Simulation summary

Sr2LaZn3 in Cmmm by DFT (r2SCAN) → nearest neighbours (La–Zn) 3.19 Å, nearest neighbours (Sr–Zn) 3.27 Å
CeScBr6 in P-31m by r2SCAN+rVV10 → nearest neighbours (Sc–Br) 2.66 Å, nearest neighbours (Ce–Br) 2.92 Å